Calculations on the H interstitial neighboring La substituting for Hf in ordered Hf0.5Zr0.5O2 (Pc) (polar orthorhombic phase, Hf and Zr in alternate (001) planes, charge -1, spin 1/2, about C1 symmetry, nucleus: O with 1 Hf at 2.10 Å, 2 Zr at 2.12 to 2.20 Å and 1 La at 2.50 Å, 2.2 Å from the atom with the most spin) with HSE06 (remark: this charge is never the stable one) yield an oxygen-17 hyperfine interaction tensor eigenvalue closest to zero of -1.17 MHz, a ¹⁷O HFC principal value A_ii (second largest in magnitude) of -2.06 MHz, an oxygen-17 hyperfine interaction tensor eigenvalue farthest from zero of -18.0 MHz and a core spin-polarisation contribution to A_iso(¹⁷O) of 3.22 MHz. With HSE06, we obtain for Sn substituting for Zn neighboring Ag substituting for Zn in zinc oxide (ZnO) (charge +2, spin 1/2, about C1 symmetry, nucleus: O with 3 Zn at 1.95 to 2.00 Å and 1 Ag at 2.03 Å, 2.03 Å from the atom with the most spin) an oxygen-17 hyperfine interaction tensor eigenvalue closest to zero of 5.00 MHz, a ¹⁷O HFC principal value A_ii (second largest in magnitude) of 5.09 MHz, an oxygen-17 hyperfine interaction tensor eigenvalue farthest from zero of -90.4 MHz and a core spin-polarisation contribution to A_iso(¹⁷O) of 27.4 MHz. With HSE06, we obtain for W on Hf's site next to interstitial H in monoclinic HfO2 (P21/c) (charge 0, spin 1/2, about C1 symmetry, nucleus: O with 1 W at 2.01 Å, 2 Hf at 2.05 to 2.14 Å and 1 H at 2.18 Å, 2.01 Å from the atom with the most spin) an oxygen-17 hyperfine interaction tensor eigenvalue closest to zero of 8.54 MHz, a ¹⁷O HFC principal value A_ii (second largest in magnitude) of 11.3 MHz, an oxygen-17 hyperfine interaction tensor eigenvalue farthest from zero of -12.0 MHz and a core spin-polarisation contribution to A_iso(¹⁷O) of 3.77 MHz. With HSE06, we obtain for an O vacancy neighboring Hf substituting for Y in cubic Y2O3 (charge 0, spin 1/2, on the Y site with 6 O at a mean 2.28 Å, about C1 symmetry, nucleus: O with 4 Y at 2.24 to 2.31 Å, 4.46 Å from the atom with the most spin) an oxygen-17 hyperfine interaction tensor eigenvalue closest to zero of -5.57 MHz, a ¹⁷O HFC principal value A_ii (second largest in magnitude) of -5.64 MHz, an oxygen-17 hyperfine interaction tensor eigenvalue farthest from zero of -11.1 MHz and a core spin-polarisation contribution to A_iso(¹⁷O) of 1.13 MHz. With HSE06, we obtain for F on O's site next to Hf on Ge's site in α-quartz GeO2 (P3121) (charge 0, spin 1/2, about C1 symmetry, nucleus: O with 2 Ge at 1.74 to 1.77 Å, 1.77 Å from the atom with the most spin, the lower in isotropic coupling's size of 2 such) (remark: this charge is never the stable one) an oxygen-17 hyperfine interaction tensor eigenvalue closest to zero of -50.9 MHz, a ¹⁷O HFC principal value A_ii (second largest in magnitude) of -51.5 MHz, an oxygen-17 hyperfine interaction tensor eigenvalue farthest from zero of -83.2 MHz and a core spin-polarisation contribution to A_iso(¹⁷O) of 7.36 MHz. With HSE06, we obtain for Rh substituting for Al in alpha-Al2O3 (R-3c) (charge -1, spin 1/2, about C1 symmetry, nucleus: O with 3 Al at 1.78 to 1.93 Å and 1 Rh at 2.21 Å, 2.21 Å from the atom with the most spin) an oxygen-17 hyperfine interaction tensor eigenvalue closest to zero of -63.7 MHz, a ¹⁷O HFC principal value A_ii (second largest in magnitude) of -63.8 MHz, an oxygen-17 hyperfine interaction tensor eigenvalue farthest from zero of -112 MHz and a core spin-polarisation contribution to A_iso(¹⁷O) of 12.2 MHz. With HSE06, we obtain for La substituting for Zr neighboring Ge substituting for Zr in monoclinic ZrO2 (P21/c) (charge 0, spin 1/2, about C1 symmetry, nucleus: O with 3 Zr at 2.06 to 2.14 Å, 2.7 Å from the atom with the most spin) (remark: a lower, rearranged state exists) an oxygen-17 hyperfine interaction tensor eigenvalue closest to zero of -1.07 MHz, a ¹⁷O HFC principal value A_ii (second largest in magnitude) of -1.23 MHz, an oxygen-17 hyperfine interaction tensor eigenvalue farthest from zero of -12.3 MHz and a core spin-polarisation contribution to A_iso(¹⁷O) of 2.93 MHz. Calculations on C on O's site next to interstitial Li in beta-Ga2O3 (C2/m) (charge 0, spin 1/2, on the O site with 4 Ga at a mean 2.01 Å, about C1 symmetry, nucleus: O with 3 Ga at 1.84 to 1.96 Å, 3.03 Å from the atom with the most spin) with HSE06 (remark: this charge is never the stable one) yield an oxygen-17 hyperfine interaction tensor eigenvalue closest to zero of -16.1 MHz, a ¹⁷O HFC principal value A_ii (second largest in magnitude) of -16.3 MHz, an oxygen-17 hyperfine interaction tensor eigenvalue farthest from zero of -29.9 MHz and a core spin-polarisation contribution to A_iso(¹⁷O) of 3.29 MHz. With HSE06, we obtain for a Si-on-Hf antisite defect neighboring F substituting for O in HfSiO4 (I41/amd) (charge +2, spin 1/2, about C1 symmetry, nucleus: O with 1 Si at 1.57 Å and 1 Hf at 2.06 Å, 2.55 Å from the atom with the most spin) an oxygen-17 hyperfine interaction tensor eigenvalue closest to zero of 1.13 MHz, a ¹⁷O HFC principal value A_ii (second largest in magnitude) of 1.40 MHz, an oxygen-17 hyperfine interaction tensor eigenvalue farthest from zero of -46.2 MHz and a core spin-polarisation contribution to A_iso(¹⁷O) of 13.2 MHz. Calculations on Ag on Ti's site in tetragonal SrTiO3 (I4/mcm) (charge -1, spin 1, about C1 symmetry, nucleus: O with 1 Ti at 1.84 Å, 1 Ag at 2.09 Å and 3 Sr at 2.57 to 2.77 Å, 2.09 Å from the atom with the most spin, mean of 3 alike) with HSE06 (remark: some of the distortion may be the host's own) yield an oxygen-17 hyperfine interaction tensor eigenvalue closest to zero of -27.3 MHz, a ¹⁷O HFC principal value A_ii (second largest in magnitude) of -27.4 MHz, an oxygen-17 hyperfine interaction tensor eigenvalue farthest from zero of -64.8 MHz and a core spin-polarisation contribution to A_iso(¹⁷O) of 10.3 MHz. With HSE06, we obtain for Fe on Mg's site in MgO (Fm-3m) (charge -1, spin 3/2, about D2h symmetry, nucleus: O with 5 Mg at 2.01 to 2.09 Å and 1 Fe at 2.22 Å, 2.22 Å from the atom with the most spin, mean of 2 alike) an oxygen-17 hyperfine interaction tensor eigenvalue closest to zero of -7.88 MHz, a ¹⁷O HFC principal value A_ii (second largest in magnitude) of -9.97 MHz, an oxygen-17 hyperfine interaction tensor eigenvalue farthest from zero of -13.1 MHz and a core spin-polarisation contribution to A_iso(¹⁷O) of 0.84 MHz. With HSE06, we obtain for a substitutional O dopant neighboring a substitutional B dopant in cubic diamond (C) (charge -2, spin 1/2, about C1 symmetry, nucleus: O with 1 C at 1.34 Å and 1 B at 1.44 Å, part of the defect, 1.99 Å from the atom with the most spin) an oxygen-17 hyperfine interaction tensor eigenvalue closest to zero of -77.1 MHz, a ¹⁷O HFC principal value A_ii (second largest in magnitude) of -82.6 MHz, an oxygen-17 hyperfine interaction tensor eigenvalue farthest from zero of -139 MHz and a core spin-polarisation contribution to A_iso(¹⁷O) of 16.6 MHz. Calculations on Tc substituting for Si in alpha-quartz SiO2 (charge -1, spin 2, about C2 symmetry, nucleus: O with 2 Si at 1.60 to 1.61 Å, 3.98 Å from the atom with the most spin, mean of 2 alike) with HSE06 yield an oxygen-17 hyperfine interaction tensor eigenvalue closest to zero of -0.48 MHz, a ¹⁷O HFC principal value A_ii (second largest in magnitude) of -0.52 MHz, an oxygen-17 hyperfine interaction tensor eigenvalue farthest from zero of -1.18 MHz and a core spin-polarisation contribution to A_iso(¹⁷O) of 0.06 MHz. Calculations on Mn substituting for Ti in rutile TiO2 (charge +1, spin 2, about C1 symmetry, nucleus: O with 1 Mn at 1.86 Å and 2 Ti at 1.95 to 1.96 Å, 1.86 Å from the atom with the most spin) with HSE06 (remark: a lower, rearranged state exists) yield an oxygen-17 hyperfine interaction tensor eigenvalue closest to zero of 0.27 MHz, a ¹⁷O HFC principal value A_ii (second largest in magnitude) of 1.76 MHz, an oxygen-17 hyperfine interaction tensor eigenvalue farthest from zero of 7.83 MHz and a core spin-polarisation contribution to A_iso(¹⁷O) of -0.28 MHz. Calculations on Zn on In's site next to interstitial F in bixbyite In2O3 (Ia-3) (charge -1, spin 1/2, on the In site with 6 O at a mean 2.18 Å, about C1 symmetry, nucleus: O with 3 In at 2.11 to 2.17 Å and 1 Zn at 2.28 Å, 2.63 Å from the atom with the most spin) with HSE06 yield an oxygen-17 hyperfine interaction tensor eigenvalue closest to zero of -6.45 MHz, a ¹⁷O HFC principal value A_ii (second largest in magnitude) of -6.49 MHz, an oxygen-17 hyperfine interaction tensor eigenvalue farthest from zero of -43.8 MHz and a core spin-polarisation contribution to A_iso(¹⁷O) of 10.6 MHz. Calculations on Ti substituting for Si neighboring O substituting for C in 4H-SiC (4H polytype, charge +1, spin 1/2, on the hexagonal site of C and the quasi-cubic site of Si, about Cs symmetry, nucleus: O with 3 Si at 1.90 to 1.92 Å and 1 Ti at 2.13 Å, part of the defect, 2.13 Å from the atom with the most spin) with HSE06 yield an oxygen-17 hyperfine interaction tensor eigenvalue closest to zero of 0.79 MHz, a ¹⁷O HFC principal value A_ii (second largest in magnitude) of 1.23 MHz, an oxygen-17 hyperfine interaction tensor eigenvalue farthest from zero of -7.02 MHz and a core spin-polarisation contribution to A_iso(¹⁷O) of 0.81 MHz. Calculations on Nb substituting for Sn neighboring Al substituting for Sn in tetragonal rutile SnO2 (charge +1, spin 1/2, about Cs symmetry, nucleus: O with 1 Al at 1.93 Å and 2 Sn at 2.10 Å, 2.69 Å from the atom with the most spin, mean of 2 alike) with HSE06 yield an oxygen-17 hyperfine interaction tensor eigenvalue closest to zero of 0.62 MHz, a ¹⁷O HFC principal value A_ii (second largest in magnitude) of 0.74 MHz, an oxygen-17 hyperfine interaction tensor eigenvalue farthest from zero of -22.8 MHz and a core spin-polarisation contribution to A_iso(¹⁷O) of 6.45 MHz.